First-principles data

| Compound | Space group | System | Functional | Remark | Result |
|---|---|---|---|---|---|
| Pd4Cu3Ga2 | - | (10-10) film, about 7 Å thick (on the ordered crystal's own axes), with Ag for the outermost Cu | HSE | - | work function 4.25 eV |
| Hf3TaNi2 | Fmm2 | neutral Hf-on-Ni antisite, 36-atom cell, from the pure elements | MACE-MPA-0 (machine-learned potential) | - | defect formation energy 2.35 eV |
| GeTiTe3 | - | I at the Te position (I_Te) in a sheet, 1/24 substitution | r²SCAN | doubtful: the cells may be in different spin or electronic states, so their differences needn't come from the stated change | work function 4.48 eV |
| RbAgF2 | R-3m | (10-10) surface, thickness t = 5.9 Å | r²SCAN | doubtful: it includes the strain energy of another functional's geometry | surface energy 0.20 J/m2 |